Calculated properties

[optB88-vdW//rev-vdW-DF2] bond scission of adsorbed CH₃NH that gives CH₃* and NH* on the Si-terminated (111) surface of NiSi₂ (remark: not checked against measurements): ΔE of reaction with adsorbates at infinite separation = 0.03 eV
[PBEsol] BaPdAs2 (Cmcm), r2SCAN structure, axes c < a < b: specific Sharvin conductance, (111) plane = 0.381 ×10¹⁵ S/m²
[r2SCAN] cubic Ir (iridium) (Fm-3m), Al-C pair (Al on Ir's site and interstitial C), cell with 108 lattice sites, defect–defect distance 3.40 Å, 3 bridging host atoms, C 6-fold coordinated to Ir: change in relaxation volume upon pair formation = 0.0 Å3, greatest distance moved by a host atom = 0.11 Å, Al Bader charge = 2.24 e, nearest Al–Ir separation = 2.68 Å, offset Δr(Al) from the lattice site = 0.05 Å, C Bader charge = -0.61 e
[LAK on r2SCAN geometries] amorphous In-Ga-Zn-O (In:Ga:Zn = 1:1:2), O atom (bonded to 1 Ga and 2 Zn; to 1 Ga and 3 Zn without the defect; 2.92 Å from the defect) at an O vacancy (charge 0; the missing O was bonded to 1 In and 2 Zn; nearest metals In at 1.8 Å, Zn at 1.8 Å, Zn at 2.2 Å, Zn at 2.8 Å and In at 3.4 Å) (remark: such values missed their lab check; a learned potential made the glass): ¹⁷O quadrupole coupling C_Q (eQV_zz/h) = 2.83 MHz
[r2SCAN+rVV10//rev-vdW-DF2] Ru(0001) surface reaction cyclo[CH₂CH₂CH₂CHCH₂CH₂CHCH]* → 1,5-cyclooctadiene* + H*, cod: 1,5-cyclooctadiene (remark: not checked against measurements): ΔE of reaction with adsorbates at infinite separation = -0.38 eV
[r2SCAN] zinc-blende GaAs (F-43m), interstitial O, charge 0 (remark: such values missed their lab check, which had only other elements; one k-point can split like atoms by about 0.3 eV): initial-state Ga 2p core-level binding energy shift relative to the pristine crystal for an atom 1.8 Å from the defect center = -0.75 eV, initial-state Ga 2p core-level binding energy shift relative to the pristine crystal for an atom 3.0 Å from the defect center = -0.17 eV, initial-state Ga 2p core-level binding energy shift relative to the pristine crystal for an atom 3.1 Å from the defect center = -0.17 eV, initial-state Ga 2p ΔBE referenced to the defect-free host (1 atom, distance to defect center 3.6 Å, algebraic minimum over 2 nonequivalent sites at that distance) = -0.09 eV, initial-state ΔEB(Ga 2p) w.r.t. perfect crystal (one atom at r = 3.6 Å from defect center, higher-valued of 2 site types at this r) = 0.04 eV, initial-state Ga 2p core-level binding energy shift relative to the pristine crystal for an atom 3.7 Å from the defect center = 0.04 eV
[transition-state theory on HSE06-D3(BJ)//r2SCAN+rVV10] otherwise clean Ge₀.₈₇₅Sn₀.₁₂₅(001)-(2×1) strained to the Ge lattice constant (−1.9%), reaction H* + H* → H2(g) (recombinative desorption) at neighbouring atoms of two dimers in one row (Ge-H and Ge-H), lateral cell area of 2.56 nm² (remark: r2SCAN+rVV10 missed its lab check on barriers; a state with two lone dangling bonds may have a lower, spin-polarized form; one random arrangement of the alloy): log10 k (k in s⁻¹) at 300 °C = 1.2, log10 k (k in s⁻¹) at 400 °C = 3.0, log10 k (k in s⁻¹) at 500 °C = 4.3
[CCSD(T)//PBE0-D3(BJ)] gas-phase reaction Rh(MeCp)(chd) → Rh(cyclo[CH2CHCHCHCHCH]) + cyclo[C(CH3)CHCH2CHCH], chd: 1,3-cyclohexadiene (remark: not checked against measurements; a ground state's spin is unsure): reaction enthalpy at 298 K = 366.2 kJ/mol